compound, symmetry, case, theory, result
trigonal ordered In0.75Al0.25N, #156, -, GW (G0W0@PBE), "calculated direct gap Eg,dir 0.730 eV"
tetragonal Ga2Zn2Sr, #129, -, rSCAN, calculated band gap 0.0 eV
hexagonal NbCuK2O4, #187, -, PBEsol, cell volume per atom 15 Å³/atom
tetragonal GaInMn6C2, #123, +1.5% biaxial strain parallel to (001), AM05, density of states within about 0.2 eV of the Fermi energy 1.078 states/eV per atom; near-EF spin polarization -26.80 %; maximum local spin moment 2.392 μ_B
Y2Si3O9, P63/mcm, -, MACE-MPA-0 (machine-learned potential), cell volume per atom 14 Å³/atom
B1 SiC, -, -, PBEsol+D3(BJ), density of states within about 0.2 eV of the Fermi energy 0.127 states/eV per atom; energy relative to zinc blende 594.3 meV/atom
KNbSe3, R3m, -, revPBE, "calculated direct gap Eg,dir 0.683 eV"
rhombohedral NbVSi2, #166, -, r²SCAN, formation energy from the elements -0.1 eV atom⁻¹